First-principles data

Calculations on rhombohedral Cr2Sb2O11 (#155) with r²SCAN+U yield a K_0 of 23 GPa.
Calculations on Ba3TaSb3O (Pnma) with r²SCAN+rVV10 yield a lattice thermal conductivity along the most conductive direction at 300 K (BTE, r2SCAN) of 2.38 W/(m K).
Calculations on the (01-12) surface of SrHf(BO3)2 (R-3) with r²SCAN yield a VBM depth below vacuum of 7.5 eV.
With r²SCAN, we obtain for orthorhombic Ti6SiN4 (#63) a crystal density of 5.05 g/cc, an energy relative to competing phases of 35 meV atom⁻¹, an atomization energy per atom of 6.34 eV/atom and a density of states at the Fermi level of 0.54 per eV per atom.